Computed values

Sn2Pt4Ca [P4_2/mnm] / r²SCAN / unscreened free-carrier plasma energy ħω_p 3.90 eV / lowest unscreened intraband plasma energy over electric-field directions 3.09 eV / lowest plasmon energy ħω_pl 12.65 eV / −ε1/ε2 at 633 nm 0.21 / percentage of solar radiation absorbed by an opaque slab 42 % / visible transmittance T_vis at a film thickness of 10 nm 26 %
GeSeCl2 [Pnna] / r2SCAN+rVV10 / energy offset between the first and second valence bands 0.00 eV
ZnAs [Cm] / r²SCAN / Bader partial charge averaged over Zn sites 0.55 e / Bader partial charge averaged over As sites -0.55 e
Ba4Se2IBr [P2/m] / r2SCAN+rVV10 / λ at the reflectance dip 560 nm / reflectance at the dip minimum 2 %
Pb2VBr6 [R-3] / r2SCAN+U+rVV10 / average volume per atom 31.2 Å^3/atom
Cu2Rh7La3 [R-3m] / r²SCAN / unscreened free-carrier plasma energy ħω_p 2.89 eV / lowest unscreened intraband plasma energy over electric-field directions 1.94 eV / lowest plasmon energy ħω_pl 10.36 eV / −ε1/ε2 at 633 nm 0.27 / percentage of solar radiation absorbed by an opaque slab 36 % / visible transmittance T_vis at a film thickness of 10 nm 19 %
Tl2SnTeO6 [P-31c] / r2SCAN+rVV10 / NN Te–O separation 1.94 Å / NN Sn–O separation 2.07 Å / NN Tl–O separation 2.53 Å
RhTa4Si [P4/mcc] / r²SCAN / average atomic basin volume of tantalum from Bader analysis 16.2 Å³ / average atomic basin volume of rhodium from Bader analysis 17.9 Å³ / average atomic basin volume of silicon from Bader analysis 16.8 Å³